r²SCAN gives CSi$_2$ (P-3m1) a D(E) averaged from about 0.2 eV below to about 0.2 eV above E$_F$ of 0.136 states/eV per atom.
PET-MAD-S 1.6 (machine-learned potential) predicts that LiBr (P63mc) (on the lattice of LiCl) has a lowest zone-centre optic mode frequency (negative when imaginary) of 31.61 1/cm.